First-principles data

- monolayer GaGeTe stacked on monolayer In2Se3-oct: r2SCAN+rVV10 with HSE06 band edges (remark: unreliable, as it has next to no gap; this method failed a lab check: barrier for holes) valence band offset E$_{v}$(In$_{2}$Se$_{3}$-oct) − E$_{v}$(GaGeTe) -1.01 eV
- monolayer SnS stacked on monolayer WTeSe: r2SCAN+rVV10 with HSE06 band edges (remark: this method failed a lab check: barrier for holes) valence band offset E$_{v}$(WTeSe) − E$_{v}$(SnS) -0.256 eV
- monolayer PtTeS stacked on monolayer HfSeS: r2SCAN+rVV10 with HSE06 band edges (remark: this method failed a lab check: barrier for holes) valence band offset E$_{v}$(HfSeS) − E$_{v}$(PtTeS) 0.328 eV
- Mo0.25W0.75S2 on PtSTe: r2SCAN+rVV10 with HSE06 band edges (remark: this method failed a lab check: barrier for holes) valence band offset E$_{v}$(PtSTe) − E$_{v}$(Mo$_{0.25}$W$_{0.75}$S$_{2}$) 0.924 eV
- monolayer MgCl$_{2}$ stacked on monolayer WSTe: r2SCAN+rVV10 with HSE06 band edges (remark: this method failed a lab check: barrier for holes) valence band offset E$_{v}$(WSTe) − E$_{v}$(MgCl$_{2}$) 4.68 eV
- monolayer SnSe$_{2}$ stacked on monolayer BiITe: r2SCAN+rVV10 with HSE06 band edges (remark: this method failed a lab check: barrier for holes) valence band offset E$_{v}$(BiITe) − E$_{v}$(SnSe$_{2}$) 0.642 eV
- monolayer PbI$_{2}$ stacked on monolayer CdI$_{2}$: r2SCAN+rVV10 with HSE06 band edges (remark: this method failed a lab check: barrier for holes) valence band offset E$_{v}$(CdI$_{2}$) − E$_{v}$(PbI$_{2}$) 0.126 eV
- monolayer MoSTe stacked on monolayer WSe$_{2}$: r2SCAN+rVV10 with HSE06 band edges (remark: this method failed a lab check: barrier for holes) valence band offset E$_{v}$(WSe$_{2}$) − E$_{v}$(MoSTe) -0.438 eV
- monolayer YOBr stacked on monolayer Bi$_{2}$Te$_{2}$S: r2SCAN+rVV10 with HSE06 band edges (remark: this method failed a lab check: barrier for holes) valence band offset E$_{v}$(Bi$_{2}$Te$_{2}$S) − E$_{v}$(YOBr) 2.41 eV
- MgPSe3 on SnSb2Te4: r2SCAN+rVV10 with HSE06 band edges (remark: this method failed a lab check: barrier for holes) valence band offset E$_{v}$(SnSb$_{2}$Te$_{4}$) − E$_{v}$(MgPSe$_{3}$) 1.62 eV
- monolayer InOBr stacked on monolayer Mo$_{x}$W$_{1-x}$Se$_{2}$ (x = 0.75): r2SCAN+rVV10 with HSE06 band edges (remark: this method failed a lab check: barrier for holes) valence band offset E$_{v}$(Mo$_{0.75}$W$_{0.25}$Se$_{2}$) − E$_{v}$(InOBr) 2.40 eV
- AlOCl on BiClTe: r2SCAN+rVV10 with HSE06 band edges (remark: this method failed a lab check: barrier for holes) valence band offset E$_{v}$(BiClTe) − E$_{v}$(AlOCl) 2.95 eV
- monolayer Mo$_{x}$W$_{1-x}$Te$_{2}$ (x = 0.5) stacked on monolayer WSSe: r2SCAN+rVV10 with HSE06 band edges (remark: this method failed a lab check: barrier for holes) valence band offset E$_{v}$(WSSe) − E$_{v}$(Mo$_{0.5}$W$_{0.5}$Te$_{2}$) -0.297 eV
- monolayer SnS$_{2}$ stacked on monolayer GaS: r2SCAN+rVV10 with HSE06 band edges (remark: this method failed a lab check: barrier for holes) valence band offset E$_{v}$(GaS) − E$_{v}$(SnS$_{2}$) 0.569 eV
- monolayer MgI$_{2}$ stacked on monolayer WTeSe: r2SCAN+rVV10 with HSE06 band edges (remark: this method failed a lab check: barrier for holes) valence band offset E$_{v}$(WTeSe) − E$_{v}$(MgI$_{2}$) 1.37 eV
- LaOCl on BiITe: r2SCAN+rVV10 with HSE06 band edges (remark: this method failed a lab check: barrier for holes) valence band offset E$_{v}$(BiITe) − E$_{v}$(LaOCl) 2.28 eV
- monolayer MoO$_{3}$ stacked on monolayer BiOI: r2SCAN+rVV10 with HSE06 band edges (remark: unreliable, as it has next to no gap; this method failed a lab check: barrier for holes) valence band offset E$_{v}$(BiOI) − E$_{v}$(MoO$_{3}$) 2.30 eV
- SnS on Mo0.75W0.25Se2: r2SCAN+rVV10 with HSE06 band edges (remark: this method failed a lab check: barrier for holes) valence band offset E$_{v}$(Mo$_{0.75}$W$_{0.25}$Se$_{2}$) − E$_{v}$(SnS) -0.365 eV
- MgI2 on MoSeTe: r2SCAN+rVV10 with HSE06 band edges (remark: this method failed a lab check: barrier for holes) valence band offset E$_{v}$(MoSeTe) − E$_{v}$(MgI$_{2}$) 1.80 eV
- monolayer Mo$_{x}$W$_{1-x}$Te$_{2}$ (x = 0.75) stacked on monolayer MoSe$_{2}$: r2SCAN+rVV10 with HSE06 band edges (remark: this method failed a lab check: barrier for holes) valence band offset E$_{v}$(MoSe$_{2}$) − E$_{v}$(Mo$_{0.75}$W$_{0.25}$Te$_{2}$) -0.568 eV
- monolayer Bi$_{2}$Te$_{3}$ stacked on monolayer SnSe$_{2}$: r2SCAN+rVV10 with HSE06 band edges (remark: this method failed a lab check: barrier for holes) valence band offset E$_{v}$(SnSe$_{2}$) − E$_{v}$(Bi$_{2}$Te$_{3}$) -0.771 eV
- monolayer ScOBr stacked on monolayer PdS$_{2}$: r2SCAN+rVV10 with HSE06 band edges (remark: this method failed a lab check: barrier for holes) valence band offset E$_{v}$(PdS$_{2}$) − E$_{v}$(ScOBr) 1.89 eV
- monolayer MgI$_{2}$ stacked on monolayer WSi$_{2}$N$_{4}$: r2SCAN+rVV10 with HSE06 band edges (remark: this method failed a lab check: barrier for holes) valence band offset E$_{v}$(WSi$_{2}$N$_{4}$) − E$_{v}$(MgI$_{2}$) 1.07 eV
- monolayer SnSb$_{2}$Te$_{4}$ stacked on monolayer WSTe: r2SCAN+rVV10 with HSE06 band edges (remark: this method failed a lab check: barrier for holes) valence band offset E$_{v}$(WSTe) − E$_{v}$(SnSb$_{2}$Te$_{4}$) 0.289 eV
- monolayer CdI$_{2}$ stacked on monolayer Bi$_{2}$Te$_{3}$: r2SCAN+rVV10 with HSE06 band edges (remark: this method failed a lab check: barrier for holes) valence band offset E$_{v}$(Bi$_{2}$Te$_{3}$) − E$_{v}$(CdI$_{2}$) 1.06 eV
- SnO on BiOBr: r2SCAN+rVV10 with HSE06 band edges (remark: this method failed a lab check: barrier for holes) valence band offset E$_{v}$(BiOBr) − E$_{v}$(SnO) -1.83 eV
- monolayer CH stacked on monolayer WS$_{2}$: r2SCAN+rVV10 with HSE06 band edges (remark: this method failed a lab check: barrier for holes) valence band offset E$_{v}$(WS$_{2}$) − E$_{v}$(CH) -0.467 eV
- monolayer CaI$_{2}$ stacked on monolayer GeI$_{2}$: r2SCAN+rVV10 with HSE06 band edges (remark: this method failed a lab check: barrier for holes) valence band offset E$_{v}$(GeI$_{2}$) − E$_{v}$(CaI$_{2}$) 0.832 eV
- monolayer PdSe$_{2}$ stacked on monolayer SnS: r2SCAN+rVV10 with HSE06 band edges (remark: this method failed a lab check: barrier for holes) valence band offset E$_{v}$(SnS) − E$_{v}$(PdSe$_{2}$) 0.686 eV
- monolayer InSe stacked on monolayer In2Se3-down: r2SCAN+rVV10 with HSE06 band edges (remark: this method failed a lab check: barrier for holes) valence band offset E$_{v}$(In$_{2}$Se$_{3}$-down) − E$_{v}$(InSe) 0.970 eV
- CdBr2 on antimonene: r2SCAN+rVV10 with HSE06 band edges (remark: this method failed a lab check: barrier for holes) valence band offset E$_{v}$(antimonene) − E$_{v}$(CdBr$_{2}$) 3.01 eV
- monolayer SiH stacked on monolayer phosphorene: r2SCAN+rVV10 with HSE06 band edges (remark: this method failed a lab check: barrier for holes) valence band offset E$_{v}$(phosphorene) − E$_{v}$(SiH) 0.139 eV